First-principles data

1. iron disilicide (FeSi2) (C2/m): r2SCAN meta-GGA ΔEf -0.15 eV per atom [expt.: FeSi2 (Cmce): formation enthalpy = -18.6 kcal/mol (298 K)]
2. LaNi3In2 (P-62m): r2SCAN meta-GGA ΔEf -0.34 eV per atom
3. double perovskite Sr2NiReO6: r2SCAN+U ΔEf -2.41 eV per atom
4. KAs2 (C2/m): r2SCAN+rVV10 ΔEf -0.46 eV per atom [expt.: KAs2 (phase not stated): formation enthalpy = -127.2 kJ/mol (298 K)]